dolomite-type BaSnB2O6 was studied in DFT (r2SCAN), where its K/G equals 2.51, its v_l equals 5.86 km s⁻¹, its transverse elastic wave velocity v_t equals 2.99 km s⁻¹, its average elastic wave velocity v_m equals 3.35 km s⁻¹, its θ_D equals 425 K and its glass limit of κ_lat equals 1.2 W/(m·K).

inverse Heusler RuFe2Si was studied in DFT (r2SCAN), where its stiffness matrix element C11 equals 313 GPa, its stiffness matrix element C12 equals 189 GPa and its stiffness matrix element C44 equals 127 GPa.

the cesium yttrium magnesium iodide CsYMgI6 [P312] was studied in r²SCAN+rVV10, where its principal EFG component V_zz at the Cs site equals -4.42 ×10²¹ V/m², its cesium electric field gradient (EFG) asymmetry parameter equals 0.00, its Cs quadrupolar coupling constant C_Q (absolute value) equals 0.367 MHz, its maximum cesium nuclear quadrupole resonance (NQR) frequency equals 0.079 MHz, its principal EFG component V_zz at the Y site equals 0.139 ×10²¹ V/m² and its yttrium electric field gradient (EFG) asymmetry parameter equals 0.00.

CoAgZn6 [P-6m2] was studied in DFT (r2SCAN), where its max. atomic-sphere spin moment m_s equals 1.54 μ_B.